| Compound | Space group | Case | Theory | Remark | Result |
|---|---|---|---|---|---|
| Cd3HgZn2S6 | Cm, monoclinic | In_Cd center (site 2 of 3), 1 in 9 | WC | doubtful: it includes the strain energy of another functional's geometry | substitution energy 1.0 eV |
| LiCaSn | P-6m2, hexagonal | Zn_Li center (3-fold site), 1 in 12 | r2SCAN | - | substitution energy 0.0 eV |
| LaYAl2O6 | R32, rhombohedral | - | HSE06@PBE | - | theoretical band gap 6.7 eV |
| GaAlSeS2 | Cm | - | rev-vdW-DF2 | doubtful: it includes the strain energy of another functional's geometry | formation energy -0.8 eV per atom |